We ran r2SCAN+rVV10 on trigonal Pt₂InSe₃ (P3̄m1) and found that its net spin moment is 0.00 μB/atom.
When trigonal BaSb₂O₆ (P3̄1m) is calculated with DFT (r2SCAN), the net spin moment is 0.00 μB/atom.
We ran r2SCAN+rVV10 on monoclinic AsS₂ (P2₁) and found that its net spin moment is 0.00 μB/atom.
We ran hybrid DFT (HSE06) on orthorhombic Ca₂SnO₄ (Pbam) and found that its net spin moment is 0.00 μB/atom.